DFT results

r²SCAN predicts that BaScCuTe3 (space group Cmcm) has a harmonic mean of the directional hole effective masses of 0.311 m₀, a G_VRH of 23.64 GPa, an E_VRH of 59.72 GPa, a Hill-averaged Poisson ratio of 0.263 and a longitudinal sound velocity v_l (polycrystalline) of 3.540 km s⁻¹. r2SCAN+D3(BJ)-ATM predicts that the gallium tantalum oxide GaTaO4 (space group F-43m) (remark: without LO-TO splitting) has a highest optical phonon frequency at Γ of 1062 1/cm. r2SCAN+SOC gives the palladium platinum antimonide PdPt2Sb2 (space group R-3m) a N(E) within ~0.2 eV of E_F of 0.366 states/eV per atom. r²SCAN gives L21 TiCo2Ge (remark: without LO-TO splitting) a highest optical phonon frequency at Γ of 267 1/cm. PET-OMAD-S (machine-learned potential) predicts that the vanadium selenide VSe (space group P-6m2) (remark: without LO-TO splitting) has a highest optical phonon frequency at Γ of 306 1/cm. r²SCAN gives the strontium zirconium oxide Sr2Zr3O8 (space group C2/m) (remark: doubtful: two programs disagree under PBEsol) a formation energy of -3.57 eV atom⁻¹. PET-OMat-S+D3(BJ) (machine-learned potential) predicts that the yttrium scandium indium nitride YScIn2N4 (space group R-3m) has a bulk elastic modulus of 172 GPa. MACE-MPA-0 (machine-learned potential) predicts that KAgO2 (space group C2/m) has a G_VRH of 15.03 GPa, an E_VRH of 40.60 GPa, a Hill-averaged Poisson ratio of 0.351, a longitudinal sound velocity v_l (polycrystalline) of 3.900 km s⁻¹, a polycrystalline transverse sound velocity of 1.869 km s⁻¹ and a θ_D from elastic constants of 242.1 K. PET-MAD-S 1.6 (machine-learned potential) predicts that In2GaAsSb2 (space group P-4m2) has an average volume per atom of 30.7 A^3/atom. HISS predicts that rock-salt TiN (space group Fm-3m) (-2.4% biaxial strain in the (111) plane) has a N(E) within ~0.2 eV of E_F of 0.294 states/eV per atom, an avg. Fermi velocity v_F of 9.872 10⁵ m/s, an energy relative to the unstrained structure of 23.45 meV/atom and a ⟨σ_∥⟩ (tension positive) of -17.32 GPa. r²SCAN predicts that Mg7CdO8 (space group Pmmm) (remark: without LO-TO splitting) has a highest optical phonon frequency at Γ of 641 1/cm. PBEsol+D3(BJ) gives the potassium barium phosphide KBaP (space group F-43m) (remark: doubtful) a harmonic mean of the directional hole effective masses of 1.142 m₀. r²SCAN gives the magnesium cadmium sulfide MgCd2S3 (space group P3m1) (-1% biaxial strain in the (0001) plane) a static relative permittivity of 7.9. HSE06 predicts that TaAlPt3 (space group Cmcm) has an average volume per atom of 15.6 A^3/atom. GGA-PBEsol predicts that Cd5S2Se2Te (space group I-4m2) has a conduction-band effective mass of 0.06 m₀. r²SCAN predicts that In3AlN3As (space group Pmm2) (remark: without LO-TO splitting) has a highest optical phonon frequency at Γ of 552 1/cm. GGA-PBEsol gives the titanium cobalt zinc germanide TiCo2ZnGe2 (space group P-3m1) a bulk elastic modulus of 158 GPa. r2SCAN+D3(BJ) gives SnPt3S4Se2Te2 (space group Cm) an average distance between Pt and its 6 nearest neighbours of 2.514 Å and an average distance between Sn and its 6 nearest neighbours of 2.660 Å. MACE-MPA-0 (machine-learned potential) predicts that Hf6CO2 (space group P-31m) has a G_VRH of 75.12 GPa, an E_VRH of 196.9 GPa, an elastic stiffness coefficient c11 of 282.3 GPa, an elastic stiffness coefficient c12 of 126.3 GPa, an elastic stiffness coefficient c13 of 114.4 GPa and an elastic stiffness coefficient c33 of 282.7 GPa. r2SCAN+SOC predicts that HfCu2 (space group P6/mmm) (+2.25% biaxial strain in the (0001) plane) has a N(E) within ~0.2 eV of E_F of 0.496 states/eV per atom, an avg. Fermi velocity v_F of 4.514 10⁵ m/s and a ⟨σ_∥⟩ (tension positive) of 5.119 GPa. HSE06 predicts that the radium cadmium antimonide RaCd2Sb2 (space group P-3m1) (at 4 GPa) has a volumetric strain of -8.140 %. mBEEF gives the strontium nickel silicide SrNiSi2 (space group R3m) an average volume per atom of 19.3 A^3/atom. PET-OMat-S (machine-learned potential) predicts that Sc8Si5C (space group I-4) has a bulk elastic modulus of 81 GPa. WC gives SrTeF6 (space group C2/m) a calculated E_gap of 4.43 eV.